Within LDA on r2SCAN+rVV10 geometries, phosphorus substituting for nitrogen at the 180-degree domain wall on (101̄0) in wurtzite AlN (IDB* zigzag inversion boundary, net charge 0 on the defect, defect density on the wall 1 per 93 Å², wall moving as a whole flat front) (remark: not checked against measurements) is found to have a domain-wall step barrier through the defect, easier direction of 3.110 eV, a ΔE‡ of the domain-wall step through the defect, harder direction of 3.175 eV, a highest overall energy barrier for domain-wall motion past the defect in the easier direction of 3.252 eV, a maximum cumulative energy rise as the domain wall passes the defect, harder direction of 3.280 eV and an energy barrier for moving the defect-free domain wall over the same wall area of 2.976 eV. a vacant O site at the 180° domain wall lying in the (010) plane of the polar o-phase (Pca2₁) of Hf₀.₅Zr₀.₅O₂ (tetragonal distortion in antiphase across a Pbca-like boundary, polar layers not offset, cation planes alternating along the c axis, net charge 0, defect at nonpolar parent coordinates (0.25, 0.25, 0.25), O site of coordination number 4, 53 Å² of boundary per defect, boundary motion with O traversing the cation plane) was studied in PBEsol on r2SCAN+rVV10 geometries (remark: not checked against measurements), where its domain-wall step barrier through the defect, easier direction equals 0.766 eV, its ΔE‡ of the domain-wall step through the defect, harder direction equals 0.770 eV, its highest overall energy barrier for domain-wall motion past the defect in the easier direction equals 0.766 eV, its maximum cumulative energy rise as the domain wall passes the defect, harder direction equals 0.770 eV and its energy barrier for moving the defect-free domain wall over the same wall area equals 0.729 eV. Within LDA on r2SCAN+rVV10 geometries, hafnium substituting for gallium at the 180-degree domain wall on (213̄0) in wurtzite GaN (stepped IDB* (a kink each 2½ cells), propagating through movement of those kinks, net defect charge +1, one defect in each 87 Å² of wall) (remark: not checked against measurements; uncorrected for its images' field, which can attract the wall) is found to have a domain-wall step barrier through the defect, easier direction of 0.800 eV, a ΔE‡ of the domain-wall step through the defect, harder direction of 0.805 eV, a highest overall energy barrier for domain-wall motion past the defect in the easier direction of 1.287 eV and a maximum cumulative energy rise as the domain wall passes the defect, harder direction of 1.311 eV. Hf substituting for Zr at the 180° domain wall on (010) in ferroelectric orthorhombic (Pca2_1) ZrO₂ (same tetragonal distortion in both domains, no polar-layer offset, q = 0, defect at nonpolar parent coordinates (0, 0, 0), 54 Å² of DW per defect, DW motion without O leaving its cation tetrahedron) was studied in r2SCAN+rVV10 (remark: not checked against measurements), where its domain-wall step barrier through the defect, easier direction equals 0.084 eV, its ΔE‡ of the domain-wall step through the defect, harder direction equals 0.126 eV, its highest overall energy barrier for domain-wall motion past the defect in the easier direction equals 0.143 eV, its maximum cumulative energy rise as the domain wall passes the defect, harder direction equals 0.146 eV and its energy barrier for moving the defect-free domain wall over the same wall area equals 0.096 eV. Within r2SCAN+rVV10, Gd substituting for Hf at the 180° domain wall on (110) in ferroelectric orthorhombic (Pca2_1) Hf₀.₅Zr₀.₅O₂ (with the tetragonal pattern reversed and the polar layers in register, cations ordered in planes that alternate along c, charge -1, defect at (0.5, 0.5, 0) of the non-polar parent's cell, one defect per 74 Å² of wall, wall moving with oxygen crossing the cation plane) (remark: not checked against measurements; depends on the cell's width; uncorrected for its images' field, which can attract the wall) is found to have a domain-wall step barrier through the defect, easier direction of 0.168 eV, a ΔE‡ of the domain-wall step through the defect, harder direction of 0.417 eV, a highest overall energy barrier for domain-wall motion past the defect in the easier direction of 0.418 eV and a maximum cumulative energy rise as the domain wall passes the defect, harder direction of 0.456 eV. Within LDA on r2SCAN+rVV10 geometries, a vacancy of O at the 180° domain wall on (10-10) in wurtzite ZnO (the zigzag inversion boundary IDB*, charge +2, one defect per 101 Å² of wall, wall moving held flat) (remark: not checked against measurements; uncorrected for its images' field, which can attract the wall) is found to have a domain-wall step barrier through the defect, easier direction of 0.901 eV, a ΔE‡ of the domain-wall step through the defect, harder direction of 1.397 eV, a highest overall energy barrier for domain-wall motion past the defect in the easier direction of 1.874 eV and a maximum cumulative energy rise as the domain wall passes the defect, harder direction of 1.969 eV. Within HSE06 on r2SCAN+rVV10 geometries, Sc in place of Ga paired with O in place of N at the 180° domain wall on (21-30) in wurtzite GaN (an IDB* with a kink every 2½ cells, whose step moves those kinks, charge +1, defect at (0.333, 0.667, 0) and (0.333, 0.667, -0.5) of the non-polar parent's cell, one defect per 87 Å² of wall) (remark: not checked against measurements; uncorrected for its images' field, which can attract the wall) is found to have a domain-wall step barrier through the defect, easier direction of 0.722 eV, a ΔE‡ of the domain-wall step through the defect, harder direction of 0.897 eV, a highest overall energy barrier for domain-wall motion past the defect in the easier direction of 1.289 eV and a maximum cumulative energy rise as the domain wall passes the defect, harder direction of 1.530 eV. Fe_Li at the 180° (112̄0) DW in R3c-LiNbO₃ (on the Y wall with the defect in charge state +2 at (0.25, 0.25, 0.25) of the paraelectric parent's rhombohedral cell, one defect every 82 Å² of wall) was studied in r2SCAN+rVV10 (remark: not checked against measurements; uncorrected for its images' field, which can attract the wall), where its domain-wall step barrier through the defect, easier direction equals 0.723 eV, its ΔE‡ of the domain-wall step through the defect, harder direction equals 0.792 eV, its highest overall energy barrier for domain-wall motion past the defect in the easier direction equals 0.800 eV and its maximum cumulative energy rise as the domain wall passes the defect, harder direction equals 0.829 eV. a vacant O site at the 180° domain wall lying in the (010) plane of the polar o-phase (Pca2₁) of HfO₂ (unflipped tetragonal distortion, zero polar-layer shift across the wall, q = +1, defect at x = 0.25, y = 0.75, z = 0.25 of the nonpolar parent cell, 3-fold O site, areal density 1/(53 Å²) on the wall, wall migration with oxygen remaining in the same tetrahedral hole) was studied in LDA on r2SCAN+rVV10 geometries (remark: not checked against measurements; a lower form on the path isn't counted; uncorrected for its images' field, which can attract the wall), where its domain-wall step barrier through the defect, easier direction equals 0.007 eV, its ΔE‡ of the domain-wall step through the defect, harder direction equals 0.008 eV, its highest overall energy barrier for domain-wall motion past the defect in the easier direction equals 0.277 eV and its maximum cumulative energy rise as the domain wall passes the defect, harder direction equals 0.277 eV. Within PBEsol on r2SCAN+rVV10 geometries, C substituting for O at the 180° domain wall on (010) in ferroelectric orthorhombic (Pca2_1) Hf₀.₅Zr₀.₅O₂ (tetragonal distortion in antiphase across a Pbca-like boundary, polar layers not offset, cation planes alternating along the c axis, net charge -2, defect at nonpolar parent coordinates (0.25, 0.75, 0.25), O site of coordination number 3, 53 Å² of boundary per defect, boundary motion with O traversing the cation plane) (remark: not checked against measurements; uncorrected for its images' field, which can attract the wall) is found to have a domain-wall step barrier through the defect, easier direction of 0.681 eV, a ΔE‡ of the domain-wall step through the defect, harder direction of 0.719 eV, a highest overall energy barrier for domain-wall motion past the defect in the easier direction of 0.867 eV and a maximum cumulative energy rise as the domain wall passes the defect, harder direction of 0.874 eV. N substituting for O at the 180° domain wall on (100) in tetragonal PbTiO₃ (under SrTiO₃ epitaxial constraint on a and b, charge state -1, defect at (0.5, 0.5, 0) in paraelectric-cell coordinates, wall area per defect 65 Å², wall advancing as a flat plane) was studied in PBEsol on r2SCAN+rVV10 geometries (remark: not checked against measurements; uncorrected for its images' field, which can attract the wall), where its domain-wall step barrier through the defect, easier direction equals 0.222 eV, its ΔE‡ of the domain-wall step through the defect, harder direction equals 0.223 eV, its highest overall energy barrier for domain-wall motion past the defect in the easier direction equals 0.464 eV and its maximum cumulative energy rise as the domain wall passes the defect, harder direction equals 0.465 eV. O-bound H⁺ at the 180° DW on (100) in o-Hf₀.₅Zr₀.₅O₂ (Pca2_1) (tetragonal mode preserved across the wall, polar layers in registry, layered cation order along c, q = +1, defect at (0.25, 0.25, 0.25) in the nonpolar parent cell, 4-fold coordinated O site, one defect per 51 Å² of wall, wall motion with O remaining in its cation tetrahedron) was studied in HSE06 on r2SCAN+rVV10 geometries (remark: not checked against measurements; the proton changes its anion as the wall passes; the fixed cell favours places midway through a step; depends on the cell's width; a lower path may be missing; a well on the path isn't counted; uncorrected for its images' field, which can attract the wall; the defect changes its form as the wall passes), where its domain-wall step barrier through the defect, easier direction equals 0.266 eV and its ΔE‡ of the domain-wall step through the defect, harder direction equals 0.380 eV.